Simulation summary

[r²SCAN] GeSi3O8 (space group P2/m): density = 4.825 g/cm³, mean distance to the nearest neighbour = 1.786 Å, lattice constant a = 4.236 Å, lattice constant b = 2.724 Å, lattice constant c = 8.495 Å, β of the conventional cell = 90.25 °
[r2SCAN+rVV10] SnSe (space group R-3m, No. 166): density = 5.726 g/cm³, mean distance to the nearest neighbour = 2.732 Å, lattice constant a = 4.050 Å, lattice constant c = 24.22 Å, mean distance from the Sn site to its 6 nearest neighbours = 3.001 Å [experimental value: SnSe (orthorhombic, Pnma): density 6.174 g/cm³]
[GGA-PBEsol] LuS2 (space group P21/c, No. 14): density = 7.227 g/cm³, mean distance to the nearest neighbour = 2.522 Å, lattice constant a = 7.682 Å, lattice constant b = 3.760 Å, lattice constant c = 7.607 Å, β of the conventional cell = 90.03 °
[GGA-PBEsol] ZrO2 (space group P3121, No. 152): density = 2.728 g/cm³, mean distance to the nearest neighbour = 1.953 Å, lattice constant a = 6.187 Å, lattice constant c = 6.787 Å, mean distance from the Zr site to its 4 nearest neighbours = 1.953 Å [experimental value: ZrO2 (phase not stated): density 6.1 g/cm³ (ceramic, hot isostatically pressed)]
[r²SCAN] In2PAs (space group R-3m, No. 166): density = 5.078 g/cm³, mean distance to the nearest neighbour = 2.477 Å, lattice constant a = 4.236 Å, lattice constant c = 42.37 Å, mean distance from the In site to its 4 nearest neighbours = 2.674 Å
[r²SCAN] KCsGe2P2 (space group P3m1, No. 156): density = 3.885 g/cm³, mean distance to the nearest neighbour = 2.760 Å, lattice constant a = 3.804 Å, lattice constant c = 12.94 Å, mean distance from the P site to its 3 nearest neighbours = 2.463 Å
[r²SCAN] Sn3RuSr (space group I4mm, No. 107): density = 6.973 g/cm³, mean distance to the nearest neighbour = 2.763 Å, lattice constant a = 4.839 Å, lattice constant c = 11.08 Å, mean distance from the Ru site to its 5 nearest neighbours = 2.605 Å
[r²SCAN] Sn2SSe (space group P-4m2, No. 115): density = 5.126 g/cm³, mean distance to the nearest neighbour = 2.721 Å, lattice constant a = 3.751 Å, lattice constant c = 8.021 Å, mean distance from the Sn site to its 4 nearest neighbours = 2.746 Å